First-principles data

1. CuCo2PtTe6 (space group #162): r2SCAN formation energy per atom -0.19 eV per atom
2. chromium germanium carbide (space group #166): r2SCAN formation energy per atom -0.02 eV per atom
3. Ra2CePtO6 (space group #194): r2SCAN+U formation energy per atom -2.62 eV per atom
4. GdTa3O9 (space group #11): r2SCAN formation energy per atom -3.29 eV per atom
5. MgZn4O5 (space group #82): HSE06 formation energy per atom -1.77 eV per atom
6. SiC3 (space group #122): r2SCAN formation energy per atom 0.34 eV per atom
7. Al2SbAs (space group Pmm2), no spin: r2SCAN+rVV10 formation energy per atom -0.39 eV per atom
8. CaPbMgTeO6 (space group #4): r2SCAN+rVV10 formation energy per atom -2.14 eV per atom